Computed values

Within GLLB-SC, rutile HfO2 (P42/mnm) (+3% uniaxial strain along [110]) is found to have a harmonic mean of the directional hole effective masses of 2.588 m_0. lanarkite-type Pb2MoO5 (-2% uniaxial strain along [010]) was studied in HSE06@PBE, where its calculated minimum vertical band gap equals 4.231 eV. Within GGA-PBEsol, a freestanding sheet of SnS2 (+2% uniaxial strain along a shortest lattice vector) is found to have a strain energy of 2.940 meV per atom and a uniaxial membrane stress (negative in compression) of 1.309 N/m. Within r²SCAN, FeF3 (Pm-3m, cubic) (+1.6% biaxial strain in the (001) plane) is found to have a magnetization M of 1.25 μ_B/atom. α-cristobalite GeO2 (P4_12_12, tetragonal) was studied in GGA-PBEsol, where its minimum optical phonon frequency ω_min at the Γ point (imaginary modes negative) equals 69.83 1/cm. WMoGeSi3 (Amm2, orthorhombic) (-2.25% uniaxial strain along [001]) was studied in GGA-PBE (remark: doubtful), where its density of states within about 0.2 eV of the Fermi energy equals 0.094 states/eV per atom. Hg4SSe2Te (P3m1, trigonal) (on the lattice of Cd4SSe2Te) was studied in PBE0 (remark: doubtful: the k-mesh, or the interpolation on it, may be too coarse), where its calculated band gap equals 0.69 eV. NbW (Cmme, orthorhombic) was studied in GGA-PBEsol (remark: without LO-TO splitting), where its highest-frequency Γ mode without LO–TO splitting equals 230 1/cm.